{"formula": "Ca4Sn2S3O5", "sg": "Pm", "case": "-1% biaxial strain in the (001) plane", "xc": "DFT (PBEsol)", "remark": "doubtful", "hole mass (harmonic mean over directions) [m_e]": 0.774}
{"formula": "Rb2KAg3Sb2", "sg": "R-3m", "xc": "r2SCAN meta-GGA", "hole mass (harmonic mean over directions) [m_e]": 0.742}
{"formula": "tetragonal silicon disulfide", "case": "at 3 GPa", "xc": "DFT-LDA", "hole mass (harmonic mean over directions) [m_e]": 0.947}
{"formula": "Na2TlNbO4", "sg": "I-42m", "case": "+1% biaxial strain in the (110) plane", "xc": "r2SCAN meta-GGA", "hole mass (harmonic mean over directions) [m_e]": 2.213, "energy relative to the unstrained cell [meV/atom]": 0.378, "mean in-plane stress, positive in tension [GPa]": 0.481}
{"formula": "C4H16B5NO11", "sg": "P1", "case": "-0.75% biaxial strain in the (001) plane", "xc": "HSE06+D3", "remark": "doubtful", "hole mass (harmonic mean over directions) [m_e]": 7.228}
{"formula": "Li2GeBr4", "sg": "I4/mmm", "xc": "DFT (PBEsol)", "hole mass (harmonic mean over directions) [m_e]": 0.134}
{"formula": "K2HgSe2", "sg": "C2/m", "xc": "optPBE-vdW", "hole mass (harmonic mean over directions) [m_e]": 1.019}
{"formula": "Al4InGaP4As2", "sg": "Cm", "case": "+4.5% uniaxial strain along [001], other dimensions held", "xc": "r2SCAN meta-GGA", "hole mass (harmonic mean over directions) [m_e]": 0.263, "energy relative to the unstrained cell [meV/atom]": 19.88, "uniaxial stress, positive in tension [GPa]": 6.266}
{"formula": "CF2OS", "sg": "P21/c", "case": "-1.5% biaxial strain in the (010) plane", "xc": "r2SCAN+D3(BJ)", "remark": "doubtful", "hole mass (harmonic mean over directions) [m_e]": 3.348}
{"formula": "MgHg2Be2Te5", "sg": "R3m", "case": "at 3 GPa", "xc": "DFT (PBEsol)", "hole mass (harmonic mean over directions) [m_e]": 0.258}
{"formula": "Ga4AlAsP4", "sg": "Imm2", "case": "+4.5% shear strain between [100] and [010]", "xc": "DFT (PBEsol)", "hole mass (harmonic mean over directions) [m_e]": 0.210, "energy relative to the unstrained cell [meV/atom]": 4.530, "shear stress [GPa]": 1.558}
{"formula": "SiP2O6F2", "sg": "P-3", "case": "+1.5% biaxial strain in the (0001) plane, other dimensions held", "xc": "HSE06+D3", "remark": "doubtful", "hole mass (harmonic mean over directions) [m_e]": 2.572}
{"formula": "gallium oxybromide", "sg": "Pmmn", "xc": "r2SCAN+D3(BJ)", "remark": "doubtful", "hole mass (harmonic mean over directions) [m_e]": 1.257}
{"formula": "ullmannite-type IrBiSe", "case": "+1.6% uniaxial strain along [111], other dimensions held", "xc": "r2SCAN meta-GGA", "hole mass (harmonic mean over directions) [m_e]": 0.358, "energy relative to the unstrained cell [meV/atom]": 3.621, "uniaxial stress, positive in tension [GPa]": 3.367}
{"formula": "HfTi3O8", "sg": "Immm", "xc": "GFN1-xTB (tight binding)", "hole mass (harmonic mean over directions) [m_e]": 0.797}
{"formula": "Ba2Cd2AsSbF2", "sg": "P4mm", "xc": "MGGAC", "hole mass (harmonic mean over directions) [m_e]": 0.437}
{"formula": "cubic barium zirconate", "xc": "DFT (PBEsol)", "remark": "doubtful", "hole mass (harmonic mean over directions) [m_e]": 1.216}
{"formula": "Ag2HgZrS2Te2", "sg": "C2", "xc": "r2SCAN meta-GGA", "hole mass (harmonic mean over directions) [m_e]": 0.793}
{"formula": "ZnCdSe4", "sg": "P21/c", "case": "+2.25% shear strain between [001] and [010]", "xc": "r2SCAN meta-GGA", "hole mass (harmonic mean over directions) [m_e]": 0.405, "energy relative to the unstrained cell [meV/atom]": 1.124, "shear stress [GPa]": 0.705}
{"formula": "Sr6TeS4Se", "sg": "C2/m", "case": "at 0.5 GPa", "xc": "r2SCAN meta-GGA", "hole mass (harmonic mean over directions) [m_e]": 0.541}
{"formula": "C2H2N4O12", "sg": "P21/c", "case": "-2.4% biaxial strain in the (010) plane", "xc": "r2SCAN meta-GGA", "hole mass (harmonic mean over directions) [m_e]": 3.224}
{"formula": "ScInSi2O7", "sg": "Imma", "case": "-3% biaxial strain in the (001) plane, other dimensions held", "xc": "DFT (PBEsol)", "remark": "doubtful", "hole mass (harmonic mean over directions) [m_e]": 1.074}
{"formula": "LaKF4", "sg": "P4/mmm", "xc": "WC", "remark": "doubtful", "hole mass (harmonic mean over directions) [m_e]": 2.645}
{"formula": "potassium tetratitanate", "sg": "C2/m", "xc": "HSE06 hybrid DFT", "remark": "doubtful", "hole mass (harmonic mean over directions) [m_e]": 4.783}